DFT results

1. HfCo2ZnGe2 (P-3m1, no. 164): HSE06 density of states within about 0.2 eV of the Fermi level 0.412 states/eV per atom
2. CSi4 (I-4m2, no. 119): HSE06 density of states within about 0.2 eV of the Fermi level 0.034 states/eV per atom
3. YRhBC (P4/nmm, no. 129): optB88-vdW density of states within about 0.2 eV of the Fermi level 0.399 states/eV per atom
4. Au2In (I4/mmm, no. 139): LDA (VWN)+SOC density of states within about 0.2 eV of the Fermi level 0.329 states/eV per atom, mean Fermi velocity 10.95 10⁵ m/s
5. Al3Cu2 (I4/mmm, no. 139), at 4 GPa: HISS density of states within about 0.2 eV of the Fermi level 0.252 states/eV per atom
6. Mg2CuSn (P4/mmm, no. 123), on the lattice of Mg2AuSn: r²SCAN density of states within about 0.2 eV of the Fermi level 0.326 states/eV per atom, Drude plasma energy (mean over directions) 8.471 eV, Drude plasma energy (in the basal plane) 8.664 eV, Drude plasma energy (along c) 8.069 eV, resistivity times mean free path, ρλ (mean over directions) 9.274 10⁻¹⁶ Ω m², resistivity times mean free path, ρλ (in the basal plane) 9.029 10⁻¹⁶ Ω m²
7. Ta4W (I4/m, no. 87): HSE06 density of states within about 0.2 eV of the Fermi level 0.796 states/eV per atom
8. Sc2GaP (Cmcm, no. 63): optPBE-vdW density of states within about 0.2 eV of the Fermi level 0.568 states/eV per atom
9. Mo2MnVPt4 (Cmmm, no. 65), on the lattice of Ta2MnVPt4: r²SCAN (remark: doubtful) density of states within about 0.2 eV of the Fermi level 0.633 states/eV per atom, spin polarisation near the Fermi level -7.14 %, largest spin moment on one atom 3.795 μB
10. Ti2Bi (I4/mmm, no. 139), +3% biaxial strain in the (100) plane: PBEsol density of states within about 0.2 eV of the Fermi level 1.200 states/eV per atom, energy relative to the unstrained cell 9.536 meV/atom, mean in-plane stress, positive in tension 2.611 GPa
11. In2Al2N3As (Pmm2, no. 25): HSE06 density of states within about 0.2 eV of the Fermi level 0.095 states/eV per atom
12. Mn5Fe (P-62m, no. 189), +1.12% shear strain between [11-20] and [1-100]: LAK density of states within about 0.2 eV of the Fermi level 1.177 states/eV per atom